Simulation summary

Q: What does transition-state theory on HSE06-D3(BJ)//r²SCAN+rVV10 give for the reaction O-[C4H12NSi]* + WF6 → O-WF5* + [C4H12NSi]F at a full inhibitor layer of bis(dimethylamino)dimethylsilane (bound by SiMe2(NMe2)2 + H* → SiC4H12N* + C2H7N; 1.8 per nm²) on amorphous Al2O3 with 7.2 OH per nm² (1.11 nm² cell, gas at 10 Pa) (remark: not checked against measurements; an unconfirmed saddle; one patch of a glass that a learned potential made; the slab has a lower form; with estimated vibrations)?
A: The log10 of the rate constant from the adsorbed state in s⁻¹ at 400 °C is 0.9.

Q: What does r²SCAN on r²SCAN+rVV10 geometries give for one NH3 molecule in amorphous SiOCN with 11% H (modelled as Si40O40N18C10H14) (at one cell's bottleneck, in a ring of 7 Si, 2 N and 5 O atoms, centred 1.31 Å from the nearest atom of the undisturbed glass, closest contact H to O 1.53 Å) (remark: not checked against measurements; the glass is a bond-switching model)?
A: The energy barrier for permeation from the gas phase to the highest saddle point on the most favourable path through the glass is 1.27 eV and the activation energy for diffusion, from the most stable site to the top of the easiest path through the glass is 1.84 eV.

Task: estimate the DFT (LDA) result for (Mg, Ti)-codoped AlN in the rocksalt structure (12.5% and 12.5% of cation sites, respectively) (stress-free, one quasi-random Al36Mg6Ti6N48 cell) (remark: the same calculation in r2SCAN+rVV10 missed its lab check).
Answer: energy relative to the wurtzite phase 33.0 meV per formula unit

Task: estimate the rev-vdW-DF2 with HSE06 band edges result for a platinum interstitial defect (Pt_i) in tetragonal stannous oxide (with the pure elements as reservoirs) (remark: an unsure finite-size correction; a lower state may be missing; not checked against measurements).
Answer: E_form (EF at midgap) 2.03 eV and favored charge state for the Fermi level at the gap center 0.00 e

Q: What does HSE06 ΔSCF give for an O atom (bonded to 3 Al at 1.74 to 1.87 Å; 3.6 Å from the defect's centre; 2.9 Å into the amorphous Al2O3 from the interface at the Ga face (0001) of GaN) at an O vacancy (charge +2; 2.7 Å into the amorphous Al2O3 from the interface at the Ga face (0001) of GaN) in a stack of Al2O3/GaN(0001) stack (remark: atoms' shifts narrowly missed their lab check; one small model of the interface; the glass has partly ordered; includes a wider rearrangement of the stack; atoms move off their sites)?
A: The O 1s core-electron binding energy shift (ΔCEBE), zeroed at the interior average of the amorphous Al2O3 film without the defect is 0.57 eV.

Task: estimate the DFT (r2SCAN) result for the Σ7 (321)[-111] symmetric tilt grain boundary in bcc Nb (remark: this method missed its lab check).
Answer: grain boundary formation energy 1.003 J/m² and Vxs/A 0.10 Å

Task: estimate the ωB97M-V//ωB97X-D3(BJ) result for the gas-phase dissociative ionization e⁻ + CF2=CFCH=CH2 → CF2CFCHCH + H⁺ + 2 e⁻ (parent molecule: 1,1,2-trifluoro-1,3-butadiene).
Answer: 0 K thermochemical limit for the reaction 18.28 eV

Task: estimate the rev-vdW-DF2 result for the elementary step *ZnF → *Zn + *F on Mo(110) (remark: the saddle is mainly another motion than the bond's breaking).
Answer: Zn–F distance in the transition state, breaking bond 2.20 Å, magnitude of the imaginary frequency at the transition state in the rigid-slab approximation 47 1/cm, q_Bader(ads) at the TS -0.57 e and zero-point energy contribution to the forward activation barrier -0.01 eV